DFT results

formula, case, method, remark, thermochemical onset at 0 K [eV]
gas-phase dissociative ionization e⁻ + PH(tBu) → P(tBu) + H⁺ + 2 e⁻, -, r2SCAN-D4//ωB97X-D3(BJ), not checked against measurements, 16.80
gas-phase ion-pair formation e⁻ + GeH2Me → GeHMe⁺ + H⁻ + e⁻, -, PBE0-D3(BJ)//ωB97X-D3(BJ), not checked against measurements, 10.08
gas-phase ion-pair formation e⁻ + Se(OEt) → Se⁻ + OEt⁺ (rearranged) + e⁻, -, B2GP-PLYP-D3(BJ)//ωB97X-D3(BJ), not checked against measurements, 6.73
the gas-phase dissociative electron attachment e⁻ + AlCl2(OiPr) → AlCl(OiPr)⁻ + Cl, -, r2SCAN-D4//ωB97X-D3(BJ), not checked against measurements, 3.18
MoCl2Br2⁺ + Cl + 2e⁻ channel in electron ionization of gaseous MoCl3Br2, -, PBE0-D3(BJ)//ωB97X-D3(BJ), not checked against measurements, 10.44
gas-phase dissociative electron attachment e⁻ + HfCp2Me → HfCp2 + CH3⁻, -, ωB97M-V//ωB97X-D3(BJ), not checked against measurements; a ground state's spin is unsure, 3.25
gas-phase dissociative ionization e⁻ + WO2(OH)(OtBu) → WO2(OH)⁺ + OtBu + 2 e⁻, -, PBE0-D3(BJ)//ωB97X-D3(BJ), not checked against measurements, 13.86
gas-phase ion-pair formation e⁻ + ZrF4(thf) → ZrF3(thf)⁺ + F⁻ + e⁻, thf: tetrahydrofuran, r2SCAN-D4//ωB97X-D3(BJ), not checked against measurements, 8.95